{"compound": "chlorinated m-HfO2(-111) with 9.2 Cl/nm²", "system": "ligand transfer Cl* + Ga(CH3)3 → CH3* + GaCl(CH3)2, which hands CH3 to a top Hf atom (originally bonded to 4 O and 3 Cl), surface area of 1.31 nm² per cell", "method": "rev-vdW-DF2//r2SCAN+rVV10", "remark": "not checked against measurements; a far lower form of the product probably exists; includes the strain of a crowded layer", "overall reaction energy, separated reactants to separated products [eV]": 0.50, "final-state energy before desorption, relative to the separated reactants [eV]": -0.07, "ΔE_des of the gaseous product [eV]": 0.57}
{"compound": "isolated Sn adatom at a close-packed step edge of Ir(100)", "method": "transition-state theory on PBEsol with r2SCAN+rVV10's prefactor", "remark": "the same calculation in r2SCAN+rVV10 missed its lab check on barriers", "jump rate per path over the step edge to the lower terrace at 25 °C [s⁻¹]": 1.6e-06, "jump rate per path over the step edge to the lower terrace at 100 °C [s⁻¹]": 0.0074, "jump rate per path over the step edge to the lower terrace at 250 °C [s⁻¹]": 110, "jump rate per path over the step edge to the lower terrace at 400 °C [s⁻¹]": 22000}